First-principles data

HSE06-D3(BJ)//r2SCAN+rVV10 run on (0001)-oriented α-Al2O3 with a hydroxylated surface, 15.3 bridge-bonded OH per nm², reaction O-H* + WF6 → O-WF5* + HF (first ligand exchange), surface supercell of 1.37 nm² (remark: r2SCAN+rVV10 missed its lab check on barriers) finished: activation barrier (from an intermediate) = 0.35 eV, transition-state energy (relative to the separated reactants) = -0.62 eV, reverse barrier (from an intermediate) = 0.78 eV, overall barrier (largest rise from any state to a later one, desorption included) = 0.68 eV
r2SCAN+rVV10 run on amorphous SiO2 with 4.1 OH/nm², reaction O-H* + SiH2I2 → O-SiH2I* + HI, supercell area of 1.45 nm² (remark: this method missed its lab check on barriers; one patch of a glass that a learned potential made; the slab has a lower form) finished: activation barrier (from the adsorbed state) = 0.87 eV, transition-state energy (relative to the separated reactants) = 0.17 eV
RPBE//r2SCAN+rVV10 run on ZnF2(110) slab, ligand transfer F* + TiCl4 → Cl* + TiFCl3, which hands Cl to a top Zn atom (originally bonded to 5 F), cell area 1.65 nm² (remark: r2SCAN+rVV10 missed its lab check on barriers; a lower path may exist; the saddle may be that of another motion) finished: activation barrier (from an intermediate) = 1.46 eV, transition-state energy (relative to the separated reactants) = 1.56 eV, reverse barrier (from an intermediate) = 0.84 eV, overall barrier (largest rise from any state to a later one, desorption included) = 1.60 eV
HSE06-D3(BJ)//r2SCAN+rVV10 with a CCSD(T) cluster correction run on (110)-oriented silicon in which every top surface atom carries one H atom, etch step (*Si)(*SiH)2SiH + HBr(g) → (*Si)(*SiH)2SiBr + H2(g) (HBr replacing H), in-plane cell area of 1.25 nm² (remark: r2SCAN+rVV10 missed its lab check on barriers) finished: activation barrier (from the adsorbed state) = 1.48 eV, transition-state energy (relative to the separated reactants) = 1.35 eV, reverse barrier (from the adsorbed products) = 1.50 eV
optB88-vdW//r2SCAN+rVV10 run on a-MoO3 with 4.1 OH/nm² (Mo native oxide model), reaction Si(nPr)(OMe)3 → Si(nPr)(OMe)2* + OMe* (Si(nPr)(OMe)3 = trimethoxy(propyl)silane), supercell area of 1.46 nm² (remark: r2SCAN+rVV10 missed its lab check on barriers; from a constrained structure, not a true saddle; one patch of a glass that a learned potential made) finished: activation barrier (from the adsorbed state) = 0.67 eV, transition-state energy (relative to the separated reactants) = -0.54 eV
HSE06-D3(BJ)//r2SCAN+rVV10 run on bare monoclinic HfO2(-111), reaction SiMe3Cl → SiMe3* + Cl* (dissociative adsorption), 1.31 nm² cell (remark: r2SCAN+rVV10 missed its lab check on barriers; a lower path may exist) finished: activation barrier (from the adsorbed state) = 0.47 eV, transition-state energy (relative to the separated reactants) = -0.52 eV, reverse barrier = 1.92 eV, overall barrier (largest rise from any state to a later one) = 0.47 eV
rev-vdW-DF2//r2SCAN+rVV10 run on Cl-covered Al(111) (0.9 Cl atoms per nm² on the terrace), etch step *AlCl2 + *Cl → AlCl3(g) (the Al is an adatom, and takes Cl from the terrace), cell area 1.10 nm² (remark: not checked against measurements) finished: activation barrier = 0.07 eV, reverse barrier (from the adsorbed products) = 0.33 eV, overall barrier (largest rise from any state to a later one, desorption included) = 1.22 eV
rev-vdW-DF2//r2SCAN+rVV10 run on clean Mo(110), reaction HCOOH → O2CH* + H* (by O-H scission), supercell area of 1.12 nm² (remark: r2SCAN+rVV10 missed its lab check on barriers) finished: activation barrier (from the adsorbed state) = 0.60 eV, transition-state energy (relative to the separated reactants) = -1.10 eV